Simulation summary

PET-OMat-S (machine-learned potential) run on Mg3Mn (space group No. 221) finished: volume = 19.8 Å³/atom
MACE-MPA-0 (machine-learned potential) run on TaNbCo6 (space group P4/mmm), +2% uniaxial strain along [100], other dimensions held finished: energy relative to the unstrained structure = 4.976 meV/atom, stress along the uniaxial loading direction (positive for tension) = 6.434 GPa
MACE-MPA-0 (machine-learned potential) run on SnSi2 (space group No. 12) finished: volume = 24.6 Å³/atom
MACE-MPA-0 (machine-learned potential) run on Mg2Co3Pd3C2 (space group No. 115) finished: ΔE_f = -0.06 eV/atom